Simulation summary

| Compound | Case | Theory | Gallium 4s content of the orbital containing the added electron in the fragmented negative ion [%] | Chlorine 3p content of the orbital containing the added electron in the fragmented negative ion [%] | Gallium 4p content of the orbital containing the added electron in the fragmented negative ion [%] | Root-mean-square radius of the orbital occupied by the excess electron in the dissociated anion [Å] |
|---|---|---|---|---|---|---|
| gaseous GaCl2(PH3) | name: dichloro(phosphine)gallium | ωB97M-V//ωB97X-D3(BJ) | 43 | 38 | 14 | 2.1 |